crystal  symmetry  case  theory  remark  electron effective mass m* [m_e]
Ag6AsPS6  R3  +2.4% strain along the [0001] axis, no transverse cell relaxation  PBEsol  -  0.46
ordered Mg0.5Zn0.5GeO2  Pm  -  LDA  -  0.92
ordered In0.8Al0.2P0.6As0.4  R3m  -2.4% biaxial strain parallel to (0001)  PBE  doubtful: the gap is so narrow that the bands may be inverted  0.04
ordered SrZr0.5Hf0.5O3  P4/mcc  -  PBEsol  -  0.67
Li2Ag2SeTe  P4mm  -  PBE+D3  -  0.08
ordered Mg0.25Cd0.125Zn0.625Se  R3m  -3% biaxial strain in (0001), no Poisson relaxation  PBEsol  -  0.11
Sn2CdO3  C2/m  uniaxially strained by -2.4% along [010]  r2SCAN+D3(BJ)-ATM  -  0.42
AlScSe2Te  R3m  -  PBE+D3(BJ)  -  0.43